Computed values

r2SCAN meta-GGA gives an O atom (bonded to 1 In and 2 Ga; 3.40 Å from the defect) at an O vacancy holding two H (charge +2; as one H on metal and a hydroxyl; the missing O was bonded to 1 In and 2 Ga; nearest metals Ga at 1.8 Å, Ga at 1.9 Å, In at 2.3 Å, Ga at 3.1 Å and Ga at 3.3 Å) in amorphous In-Ga oxide (In:Ga = 1:5) (remark: such values missed their lab check; a learned potential made the glass) a C_Q(¹⁷O) of 3.48 MHz and an EFG asymmetry parameter η of 0.57.

ωB97M-V with measured sublimation enthalpies gives the reaction Pt(CH3)3Cp(g) → Pt(s) + 4 C2H2(g) + 3 H2(g) (remark: this method missed its lab check) a reaction enthalpy at 298 K of 7.14 eV.

r2SCAN meta-GGA predicts that an O vacancy near the interface of HfO2/SiO2 on Si(001) (model 2) (a-SiO2, 2.8 Å from interface 3, the 2nd SiO2/HfO2 interface, site with 2 Si neighbours) (remark: one site in one model; the carrier is trapped on other atoms nearby; its rebonding leaves an atom further out short of a bond; the defect moves or rebonds away from this site; not converged with the cell's size; the same calculation in HSE06 missed its lab check) has a Hubbard U of the defect level, U_eff, with q = +1 as the middle charge state of -2.65 eV.

PBEsol on rescaled r²SCAN geometries predicts that brittle cleavage parallel to the (100) crystallographic plane of ZnTe in #216 (fracture surfaces ending in Zn and Te layers respectively, originally 1.53 Å apart) (remark: not checked against measurements; may depend on the slab's thickness) has a rigid decohesion energy (sum over both surfaces, no relaxation) of 2.72 J/m^2.

r2SCAN meta-GGA gives the complex formed by a substitutional phosphorus impurity at the germanium site and an interstitial oxygen atom (P_{Ge}–O_{i}) in zinc blende SiGe (ordered alloy, q = -1, C2v point symmetry) an average O–Si bond length (2 bonds of the defect O, 64-site supercell, single k-point) of 1.724 angstrom, an average P–Si bond length (2 bonds of the defect P, 64-site supercell, single k-point) of 2.283 angstrom and a total magnetic moment (spin contribution) of 0 μ_B.

TASK on r²SCAN geometries gives the P6₃mc phase of InN with 2.78% of its nitrogen atoms replaced by tellurium (8.9×10²⁰ cm⁻³) (periodic dopants in charge state q = 0, undoped lattice parameters from r2SCAN, w/o SOC) (remark: not checked against measurements) an impurity scattering potential for electrons (rms matrix element times cell volume) at q = 0.55 Å⁻¹ and 1.44 eV from the conduction band edge of 63 eV Å³.

HSE06 hybrid DFT predicts that In on Si's site near the interface of amorphous SiO2 on amorphous InGaZnO4 (model 2) (d = 5.7 Å from interface 1 into a-SiO2, local coordination 4 × O) (remark: one site in one model) has a M_tot (spin) for charge state 0 of 1 μ_B, a nearest-neighbour distance of the In atom (In–O), q = 0 of 1.964 angstrom, a partial charge of the indium atom from intrinsic atomic orbitals, charge state 0 of 1.40 e and a Hirshfeld spin moment of the O atom carrying the most spin, charge state 0 of 0.77 μ_B.

TASK on r²SCAN geometries predicts that Br-substituted CdTe (F-43m, 1.56% Br occupancy on the Te site, 2.3×10²⁰ cm⁻³) (ordered doping with neutral centers, lattice parameters constrained to undoped r2SCAN+rVV10 values, excluding spin-orbit coupling) (remark: not checked against measurements) has an impurity scattering potential for electrons (rms matrix element times cell volume) at q = 0.42 Å⁻¹ and 0.82 eV from the conduction band edge of 160 eV Å³.